Calculated properties

Q: What does DFT (r2SCAN) give for La$_2$Cu$_3$Ga$_4$Al intermetallic (P$\bar{4}$m2)?
A: The R(450 nm) is 51 %, the R(550 nm) is 53 %, the R(633 nm) is 54 % and the R(650 nm) is 54 %.

Task: estimate the hybrid DFT (HSE06) result for Mn2(SO4)(OH)2 (C2/c).
Answer: calculated min. direct gap 4.95 eV